Computed values

Task: estimate the PBEsol with Hubbard-I f levels result for Li2CeP2 (space group P-3m1, No. 164).
Answer: calculated electronic gap E_g in the Hubbard-I treatment, where it is closed or a 4f state defines it 0.0 eV